When holes in the valence band of monoclinic GaAl$_{3}$N$_{4}$ in Cm is calculated with r2SCAN + spin-orbit coupling, the absolute Seebeck coefficient S(T = 900 K) at doping level N = 1e+18 cm⁻³ is 794 μV/K, the absolute Seebeck coefficient S(T = 900 K) at doping level N = 1e+19 cm⁻³ is 596 μV/K, the absolute Seebeck coefficient S(T = 900 K) at doping level N = 1e+20 cm⁻³ is 401 μV/K and the absolute Seebeck coefficient S(T = 900 K) at doping level N = 1e+21 cm⁻³ is 220 μV/K.